First-principles data

We ran MS1 on a neutral Nb-on-W antisite in Nb2WCrC2 (space group P4mm) (24-atom cell, from the pure elements) (remark: doubtful: it includes the strain energy of another functional's geometry) and found that its defect formation energy is -0.36 eV. We ran SCAN+rVV10 on a neutral arsenic-on-aluminum antisite defect (AsAl) (site 4 of 4) in Al₆AsSb₅ (space group Pmm2, no. 25) (48-atom cell, from the pure elements) (remark: doubtful: it includes the strain energy of another functional's geometry) and found that its defect formation energy is 1.61 eV. When a neutral indium-on-bismuth antisite defect (InBi) (site 1 of 2) in Ni₂InBi (space group P-6m2, no. 187) (36-atom cell, from the pure elements) is calculated with r²SCAN, the defect formation energy is -0.49 eV. When a neutral tantalum-on-niobium antisite defect (TaNb) (site 3 of 3) in TaNb₃O₁₀ (space group P1, no. 1) (28-atom cell, from the pure elements) is calculated with GGA-PBEsol (remark: doubtful: it relaxed to a cell whose proportions differ from the given one's by over 8%), the defect formation energy is -0.58 eV. When a neutral Ga vacancy (next to 4 Sb) in InGa3N2Sb2 (space group R3m) (32-atom cell, from the pure elements) is calculated with PET-OMat-S (machine-learned potential), the defect formation energy is -1.04 eV. When a neutral gold vacancy (VAu) (14-fold site) in Au₃AgZn₄ (space group R-3m, no. 166) (32-atom cell, from the pure elements) is calculated with WC (remark: doubtful: it includes the strain energy of another functional's geometry), the defect formation energy is 1.59 eV. We ran r²SCAN on a neutral lead-on-lithium antisite defect (PbLi) (site 2 of 2) in Li₂CaPbCl₆ (space group R3, no. 146) (30-atom cell, from the pure elements) and found that its defect formation energy is 3.55 eV. We ran HSE06+D3(BJ) on a neutral tin vacancy (VSn) (next to 4 S and 2 Se) in Sn₄S₃Se₄Te (space group Pm, no. 6) (24-atom cell, from the pure elements) (remark: doubtful: it includes the strain energy of another functional's geometry) and found that its defect formation energy is 4.65 eV. When a neutral strontium vacancy (VSr) in BaSr₂ZnF₈ (space group P2/m, no. 10) (36-atom cell, from the pure elements) is calculated with MS0 (remark: doubtful: it includes the strain energy of another functional's geometry), the defect formation energy is 12.49 eV. We ran GGA-PBEsol on a neutral platinum vacancy (VPt) in half-Heusler YbPtSb (24-atom cell, from the pure elements) and found that its defect formation energy is 1.07 eV. When a neutral Li interstitial in Mg2Ga3AlO8 (space group C2/m) (28-atom cell, from the pure elements) is calculated with revTPSS (remark: doubtful: it includes the strain energy of another functional's geometry), the defect formation energy is 2.39 eV. When a neutral zinc vacancy (VZn) (8-fold site) in Y₄Zn₃In (space group R-3m, no. 166) (32-atom cell, from the pure elements) is calculated with GGA-PBEsol, the defect formation energy is 1.46 eV. We ran GGA-PBEsol on a neutral Y-on-Mg antisite (next to 4 Mg and 4 Y) in Mg2YAu (space group F-43m) (32-atom cell, from the pure elements) and found that its defect formation energy is 0.80 eV. When a neutral yttrium vacancy (VY) (5-fold site) in Y₈GeSe₃S₃ (space group R-3m, no. 166) (30-atom cell, from the pure elements) is calculated with r²SCAN, the defect formation energy is 2.29 eV. We ran MACE-MPA-0 (machine-learned potential) on a neutral barium vacancy (VBa) in BaSn₂O₃ (space group Pnna, no. 52) (24-atom cell, from the pure elements) and found that its defect formation energy is 5.42 eV. We ran LDA on a neutral native oxygen interstitial (Oᵢ) in Lu₂ScAlO₆ (space group R3, no. 146) (40-atom cell, from the pure elements) (remark: doubtful: it includes the strain energy of another functional's geometry) and found that its defect formation energy is -0.04 eV.